Formula	Symmetry	Theory	Remark	net magnetization [Bohr magnetons per atom]
Mg2InB3	P-3m1	r²SCAN	-	0.00
AuGa4	Ccce, No. 68	r²SCAN	-	0.00
Li2Se	P4/nmm	r²SCAN	-	0.00
Li2CuTaO4	C2/c, No. 15	r²SCAN	-	0.00
Ru3AlC	Pm-3m, No. 221	r²SCAN	-	0.00
CuTa2Se5	Cmcm	r2SCAN+rVV10	-	0.00
PrMgPd2	Fm-3m, No. 225	r²SCAN	4f moments left out	0.00
SrAgCl	P4/nmm	vdW-DF3-opt2	-	0.00